compound & functional & remark & Pt-Cl distance in the transition state (breaking bond) [Å] & Cl-Si distance in the transition state (forming bond) [Å] & net Bader charge on the adsorbate in the transition state [e] & zero-point correction to the forward barrier [eV] \\
\hline
reaction PtCl2(CO)2* + Si* → PtCl(CO)2* + SiCl* on Si-terminated PtSi(011) (axes b < a < c) & rev-vdW-DF2 & the saddle has no imaginary mode on a rigid slab & 2.37 & 3.01 & -1.40 & 0.00 \\